DFT results

Au₂Mg₃Ge [No. 123] by DFT (r2SCAN) => average atomic basin volume of magnesium from Bader analysis 5.9 Å^3, average atomic basin volume of gold from Bader analysis 30.1 Å^3, average atomic basin volume of germanium from Bader analysis 29.9 Å^3
Sn₃Bi₂Te₆ [No. 166], 119Sn Mössbauer parameters by r2SCAN+rVV10 => site-averaged isomer shift δIS (CaSnO₃ or SnO₂ reference) 3.51 mm/s
YNiSn2 [Immm] by DFT (r2SCAN) => Fermi-level density of states g(EF) in the presence of SOC 0.40 per eV per atom
BaLa2MnSe5 [I4/mcm] by r2SCAN+rVV10 => largest sphere-integrated spin magnetisation 4.09 μB
C₁₂H₈N₆O₂S₂ [No. 2] by r2SCAN+rVV10 => convex hull distance ΔE_hull 340 meV per atom, atomisation energy per atom 5.03 eV atom⁻¹, calculated density 1.78 g/cm^3
molybdenum diselenide [No. 187] by r2SCAN+rVV10 => calculated density 6.61 g/cm^3; vs experimental value: MoSe2 (2H, P63/mmc): density = 6.9 g/cm³
K2NaScF6 [I4/m] by DFT (r2SCAN) => density of states effective mass for electrons 26 m₀, effective density of states for electrons at T = 300 K 3.4e+21 per cm³, CB1–CB2 separation 0.00 eV, hole eff. mass 7.2 m₀, hole density-of-states effective mass 19 m₀, effective density of states in the valence band at 300 K 2.1e+21 per cm³
OsLaGe₃ [No. 107] by DFT (r2SCAN) (remark: metallic, and in good metals electrons carry most of the heat) => electronic thermal conductivity from the Wiedemann–Franz law at 300 K 22 W/mK, Pugh's ratio B/G 1.95, vl 4.49 km/s, sound velocity vT (shear mode) 2.48 km/s, average speed of sound 2.76 km/s, Debye temperature θD 302 K, minimum lattice thermal conductivity 0.71 W/mK
Ga₂Ru₂V₃ [No. 166] by DFT (r2SCAN) => minimum V–Ru interatomic distance 2.44 Å, minimum Ru–Ga interatomic distance 2.59 Å
CoRb₃O₄ [No. 44] by r2SCAN+U shifted to the HSE06 gap => zero-frequency electronic refractive index 1.82, optical dielectric constant 3.31, n(589 nm) 1.91, birefringence Δn at long wavelengths 0.011, refractive-index anisotropy at 589 nm 0.012, Vd 9.9
Ag2AuZnGa [P21/m] by DFT (r2SCAN) => Ga 4s orbital occupancy per atom 1.4, occupied Ga 4s band center relative to the Fermi level -6.43 eV, Ga 4p orbital occupancy per atom 2.6, occupied Ga 4p band center relative to the Fermi level -4.13 eV
NbSeI [R3m] by r2SCAN+rVV10 => average atomic basin volume of niobium from Bader analysis 14.9 Å^3, average atomic basin volume of selenium from Bader analysis 28.6 Å^3, average atomic basin volume of iodine from Bader analysis 36.0 Å^3